compound	system	method	remark	result
CH₃CHOH(ads) on F-precovered Mo(110) with an F areal density of 10.7 × 10^14 cm⁻²	1.12 nm² cell	RPBE//rev-vdW-DF2	the same calculation in rev-vdW-DF2 missed its lab check on clean surfaces; the layer rearranges into a higher form than its reference, and a lower one may exist; the layer has a lower arrangement that the search missed	reaction energy to form it from the gases CH₄, H₂O and H₂ 2.49 eV; weakening of adsorption relative to the clean surface (positive if weaker) 0.35 eV
amorphous HfO₂ bearing 6.7 OH groups per square nanometer	Hf atom (bonded to 3 N and 5 C, and to O of the surface) of intact adsorbed HfCp(NMe2)3, coverage 0.84 per nm²	r2SCAN ΔSCF on r2SCAN+rVV10 geometries	its lab check passed, but had no case like this; one small patch, and a learned potential made the glass; at best metastable, as a reacted form is lower; a bond of the surface opens; less sure for a transition metal in a compound	Hf 4f7/2 CLS relative to the substrate component 0.08 eV; Hf 4f7/2 core-level shift excluding final-state screening, relative to the same line of the substrate 0.17 eV; final-state (screening) contribution to the Hf 4f7/2 binding energy shift from the substrate line -0.09 eV
first transition state in the aqueous cleavage of the Si-Si bond of SiH3-SiH3 (a cluster model of silicon) by F⁻ with NH4⁺	3 further explicit waters, etchant at 1 mol/L, its parts already together, associative path; at this point: Si-F forms	B3LYP-D4/C-PCM	-	silicon–silicon separation along the bond to the leaving group 2.342 Å; unsigned wavenumber of the imaginary mode 99 cm-1; internuclear distance of the nascent Si–F bond 2.252 Å; entering group–reaction centre–leaving group angle 85 deg
HF adsorbed on fluorinated monoclinic ZrO2(001), with 7.5 bridging F per nm²	coverage 0.93 per nm², reacted: split into F (on Zr) and H (on O), 1 F-H bond opened	rev-vdW-DF2//r2SCAN+rVV10	not checked against measurements	reactive adsorption energy relative to the gas-phase molecule (negative = exothermic) -1.31 eV
metal-insulator-metal stack of monoclinic (010) HfO₂ with (001) TiN electrodes	Hf atom (bonded to 7 O at 2.06 to 2.35 Å and 1 N at 2.68 Å; 2.7 Å into the monoclinic HfO2(010) from the electrode's outer plane) in a stack	DFT (r2SCAN)	one small model of the interface; the stack has a lower, rebuilt form	hafnium net charge from Bader partitioning of the ground-state density 2.71 e; number of screening electrons drawn onto the core-hole atom in states within roughly 1 eV of the Fermi energy 0.48
bare W(110)	reaction Hf(NMe2)4 → Hf(NMe2)3* + NMe2* (Hf(NMe2)4 = tetrakis(dimethylamido)hafnium) at a full inhibitor layer of HCOOH (bound by HCOOH → CHO2* + ½ H2; 7.4 per nm²), 1.48 nm² cell, gas at 10 Pa	transition-state theory on optB88-vdW//r2SCAN+rVV10	not checked against measurements; from a constrained structure, not a true saddle; the inhibitors move aside, over an unknown barrier; with estimated vibrations	log10 of the forward rate constant from the adsorbed state (s⁻¹) at 250 °C -24.4
gaseous GeMe2I2⁺	doublet, rearranged, cation of: diiododimethylgermane	ωB97X-D3(BJ)	-	distance between the closest pair of germanium and carbon atoms 1.920 Å; distance between the closest pair of germanium and iodine atoms 2.538 Å
bare Cu(110) following bromine adsorption, 2.8 × 10¹⁴ cm⁻² Br added	0.72 nm² cell	r2SCAN+rVV10	-	mean net atomic charge (Bader) before modification, surface Cu that gains 1 added Br neighbours 0.00 e; Q_Bader (mean, after modification) of surface Cu bonded to 1 added Br 0.18 e; mean Cu–Cu back-bond length before modification, for back bonds that stay intact, surface Cu bonded to 1 of the added Br 2.474 Å; average length of the unbroken Cu–Cu back bonds after surface modification, for surface Cu atoms with 1 added Br attached 2.512 Å